DFT results

HSE06 predicts that a Re(C) center in C [Fd3̄m, No. 227] (remark: not converged with the cell's size) has a ZPL (h⁺ capture at q = -1) of 3.21 eV, a reorganisation energy λ for hole capture by a centre of charge -1 of 0.04 eV, a PL peak position for radiative hole capture by the -1 charge state of 3.17 eV and a photoluminescence linewidth at 300 K for recombination of a valence-band hole with the defect in charge state -1 of 0.11 eV. r2SCAN on r2SCAN+rVV10 geometries gives a surface O atom (bonded to H and Si, and to Hf of the adsorbate; donating an H bond to O; 0.1 Å above the adsorbate-free surface's top heavy atom) beside the adsorbed product of the step O-Hf(NEtMe)3* + glycol → O-Hf(NEtMe)2(OCH2CH2OH)* + HNEtMe (earlier: Hf(NEtMe)4 binds at O-H and loses NEtMe as HNEtMe) on (101)-oriented α-cristobalite SiO₂ with a single-silanol surface concentration of 4.9 × 10¹⁴ cm⁻² (surface coverage 0.61 nm⁻²) (remark: the product may have lower forms) a ground-state Bader charge of O of -1.49 e and a Q_Bader of O (final state, incl. core-hole charge) of -0.88 e. B3LYP-D4/C-PCM predicts that TS2 (Si(OH)₂F-OSiH₃ + HF, Si–O cleavage, SiO₂ cluster model, aq.) (no further explicit waters, etchant at 1 mol/L, associative path; at this point: H transfer) has a Si–O distance to the leaving group of 1.832 Å and a magnitude of the imaginary frequency ν‡ of 1396 1/cm. rev-vdW-DF2 predicts that the band of the antisymmetric Hf-Cl stretch of Cl bonded to Hf (2 modes per cell) at the reacting site after the step Si-H* + HfCl4 → Si-HfCl3* + HCl on Si(100)-(2×1), with one H on each dimer atom (1.2 nm² cell) (remark: the product may have lower forms) has a mean bond distance of the stretching bonds of 2.311 Å. r2SCAN+rVV10 gives the etch step Cl2(g) → Cl (on 1 O) + Cl (on 3 Y) (Cl2 breaking its Cl-Cl bond) on pristine (111) facet of bixbyite-phase Y₂O₃ (periodic slab with a lateral area of 1.94 nm²) an E_HOMO (slab, before reaction, vs. vacuum) of -5.72 eV, an E_LUMO − E_vac of the slab before reaction of -2.22 eV and an outward dipole moment of the cell with the products adsorbed, relative to the unreacted surface of -0.26 e Å. r²SCAN predicts that an O atom (bonded to 1 Ga and 3 Zn; 3.86 Å from the defect) at an O vacancy holding one H (charge +1; as H on metal; the missing O was bonded to 2 In and 2 Ga; nearest metals Ga at 1.8 Å, In at 2.1 Å, Ga at 2.3 Å, In at 2.5 Å and In at 3.6 Å) in a-InGaZnO₄ model prepared by cooling at 270 K/ps (remark: such values missed their lab check; a learned potential made the glass) has a ¹⁷O NMR quadrupolar coupling parameter C_Q of 2.65 MHz and a quadrupolar asymmetry parameter ηQ of 0.76. ωB97X-D3(BJ) gives gaseous SiH2Me2⁺ (doublet, cation of: dimethylsilane) a zero-point energy EZP of 2.363 eV. HSE06 on r2SCAN+rVV10 geometries gives wz-AlN with a cation-site Sc concentration of 8.33% (cell relaxed to zero stress, single Al₄₄Sc₄N₄₈ SQS, lowest-energy polarization inversion path found with no imposed uniformity, 48 f.u.) (remark: not checked against measurements) a ferroelectric switching barrier of 79.9 meV per formula unit. ωB97M-V//PBE0-D3(BJ) gives the gas-phase reaction Co(MeCp)2 + NH3 → Co(MeCp)(NH2) + MeCpH (remark: not checked against measurements; a ground state's spin is unsure; the products need a change of spin; the barrier from the reactants' complex may be much higher) a Δ‡H (one step, 298 K, from separated reactants) of 135.9 kJ/mol, a one-step free-energy barrier at T = 298 K and p = 1 bar, measured from the isolated reactants of 180 kJ/mol, a one-step free-energy barrier at T = 500 K and p = 1 bar, measured from the isolated reactants of 212 kJ/mol and a one-step free-energy barrier at T = 700 K and p = 1 bar, measured from the isolated reactants of 244 kJ/mol. r²SCAN gives Hf substituting for Ir at the (111) coherent twin boundary in Ir [Fm3̄m, No. 225] (remark: not checked against measurements; the reference site may not be converged) a ΔE_seg (site adjacent to the fault plane, nearest position, negative = segregation favored) of -0.100 eV and a segregation energy at the lowest-energy site near the fault (negative = bound) of -0.191 eV. GGA-PBEsol gives the Zr vacancy on Al/Zr-terminated CrB-type ZrAl(001) (ideal cut) (remark: not checked against measurements; its lowest form is Al vacancy plus Al on Zr's site; uses lower magnetic states in which it wasn't relaxed; this ideal face wouldn't be stable in equilibrium) an effective formation energy at 300 °C relative to the stoichiometric bulk crystal of 0.69 eV. rev-vdW-DF2 predicts that an ordered monolayer of the carboxylic acid C5H10O2 (R-COOH → RCOO* + ½ H2, R = butyl) on pristine Mo(110) (areal density 4.77 nm⁻², 1-molecule supercell) (remark: this kind of calculation missed its lab check; such changes were mostly too negative; a carboxylate has bent over, and binds through its carbon too) has a change in work function after coating (Δφ) of -0.91 eV. r²SCAN gives the Mo_Si substitutional defect at the (114) symmetric [11̄0]-tilt grain boundary in C11b MoSi₂ (substituting on the most compressed Si site, one antisite atom per 0.81 nm²) (remark: not checked against measurements) a solute segregation energy, referenced to a substitutional site in bulk MoSi₂ (negative values favour segregation) of -1.41 eV. rev-vdW-DF2 predicts that the InSe(1L)/Ga₂Te₃(1L) stack (polar Ga₂Te₃, α-In₂Se₃ prototype) (1×1 on 1×1 supercell, polar layer strained to match, on reversing its polarization from pointing away from InSe to pointing toward it) (remark: not checked against measurements; rough, as the gap is nearly or fully closed) has an area-normalized energy change of 0.73 meV/Å^2, a change in the electric potential rise from the lower to the upper vacuum region of 1.165 V and a change in the mean on-site electrostatic potential of InSe referenced to that of the polar layer of 0.443 V. RPBE predicts that a single Mo adatom on the W(110) surface alloy with 25 at.% Ni in the outermost layer (remark: the same calculation in r2SCAN+rVV10 missed its lab check on metal adatoms; the added element's arrangement is assumed) has an adatom adsorption energy, E_ads = E(slab+atom) − E(slab) − E(atom) of -5.102 eV. HSE06 on r2SCAN geometries predicts that a Ga atom (bonded to 4 O; 2.90 Å from the defect) at an O vacancy (charge +2; the missing O was bonded to 2 In and 1 Zn; nearest metals In at 2.3 Å, In at 2.6 Å, Zn at 2.8 Å, Ga at 2.9 Å and Ga at 3.4 Å) in amorphous indium gallium zinc oxide with an atomic ratio of In:Ga:Zn = 3:2:1 (remark: such values missed their lab check; a learned potential made the glass) has a ⁷¹Ga NMR quadrupolar coupling parameter C_Q of -21.0 MHz.